Simulation summary

| formula | space group | theory | result |
|---|---|---|---|
| CsK2Au3 | P4/mmm | DFT (r2SCAN) | nearest neighbours (K–Au) 3.38 Å; nearest neighbours (Cs–Au) 3.69 Å |
| La3YPd12 | P4/mmm | DFT (r2SCAN) | volume 18.2 Å³ per atom |